When Ar hopping between interstitial positions in iridium dioxide (P4_2/mnm) (at the highest saddle for diffusion along [001], Ar next to 8 O and 4 Ir) is calculated with r2SCAN, the shortest Ar-O distance is 2.30 Å, the shortest Ar-Ir distance is 2.51 Å, the distance of Ar from the nearest ideal O site is 1.82 Å and the length of Ar's hop is 1.59 Å.